{"compound": "reaction O2* → 2 O* on Ru(0001) precovered with 1.3 dmbd per nm²", "system": "1.59 nm² cell, dmbd: 2,3-dimethylbutadiene", "method": "RPBE//rev-vdW-DF2", "reverse activation energy relative to the separately adsorbed products [eV]": 3.73}
{"compound": "CH3OH* dissociation to CH2OH* + H* on Cl/Rh(111) with 7.0 Cl atoms/nm²", "system": "lateral cell area: 1.01 nm²", "method": "RPBE//rev-vdW-DF2", "reverse activation energy relative to the separately adsorbed products [eV]": 0.44, "ETS − E(gas-phase reactant) [eV]": 1.57, "transition-state energy relative to that on the clean surface, both referenced to the gas phase [eV]": 0.71}
{"compound": "MoF5* dissociation to MoF4* + F* on B/Mo(110) with 23.2 B atoms/nm²", "system": "lateral cell area: 1.12 nm²", "method": "optB88-vdW//rev-vdW-DF2", "remark": "the same calculation in rev-vdW-DF2 missed its lab check on clean surfaces' barriers; an adsorbed state may be short-lived; a ligand has nearly left the adsorbed molecule; the saddle has no imaginary mode on a rigid slab", "reverse activation energy relative to the separately adsorbed products [eV]": 1.28}
{"compound": "bond scission in SiF4* giving SiF3* + F* on Si-terminated tetragonal MoSi2(112) after adsorption of an additional 7.3 Si atoms nm⁻²", "system": "lateral cell area: 1.24 nm²", "method": "rev-vdW-DF2", "remark": "this method missed its lab check on clean surfaces' barriers; the surface itself rearranges; the layer rearranges into a lower form than its reference; the search may have missed a lower arrangement of the layer", "reverse activation energy relative to the separately adsorbed products [eV]": 1.22}